Computed values

MACE-MPA-0 (machine-learned potential) predicts that an iridium dopant on a tin site in CdI2-type stannic selenide (1 out of 9) (remark: doubtful: it includes the strain energy of another functional's geometry) has a substitutional energy of 0.20 eV.

r²SCAN predicts that a chlorine dopant on a selenium site in tetragonal BeAg2GeSe4 (space group I-4) (1 out of 16) has a substitutional energy of -0.05 eV.

r2SCAN+SOC gives a palladium dopant on a silver site in orthorhombic Sc5Co2Ag intermetallic (space group Fmmm) (1 out of 4) (remark: doubtful: it includes the strain energy of another functional's geometry) a substitutional energy of -1.26 eV.

GGA-PBEsol gives an indium dopant on a germanium site (next to 2 Ge and 2 Si) in orthorhombic GeSi2 (space group Fmmm) (1 out of 12) (remark: doubtful) a substitutional energy of 0.86 eV.

HSE06 gives an iron dopant on an aluminum site (site 2 of 3) in hexagonal WAl5 intermetallic (space group P6_322) (1 out of 40) (remark: doubtful) a substitutional energy of 0.51 eV.

HSE06 predicts that a scandium dopant on a titanium site in orthorhombic hafnium titanate (space group Pnc2) (1 out of 4) (remark: doubtful: it includes the strain energy of another functional's geometry) has a substitutional energy of 2.25 eV.

PET-OMat-S (machine-learned potential) gives an iodine dopant on a bromine site (1-fold site) in tetragonal rubidium hexabromotellurate(IV) (space group I4/m) (1 out of 24) a substitutional energy of 0.46 eV.

HSE06 gives Hf substituting for La (16-fold site) in La3Ir7Pt2 (space group C2/m) (1 in 9) (remark: doubtful: it includes the strain energy of another functional's geometry) a substitutional energy of 0.04 eV.

rVV10 predicts that I substituting for Se (site 1 of 4) in TaMoS2Se2 (space group P3m1) (1 in 12) has a substitutional energy of 0.97 eV.

HSE06 predicts that an aluminum dopant on a magnesium site (site 1 of 3) in tetragonal SrMg6Ga2 intermetallic (space group P4/mmm) (1 out of 24) (remark: doubtful: it includes the strain energy of another functional's geometry) has a substitutional energy of 0.03 eV.

SG4 gives a boron dopant on an aluminum site in hexagonal Zr5AlSn3 intermetallic (space group P6_3/mcm) (1 out of 4) a substitutional energy of -0.34 eV.

GGA-PBEsol predicts that Cl substituting for S in ZrS (space group P4/nmm) (1 in 16) has a substitutional energy of 1.48 eV.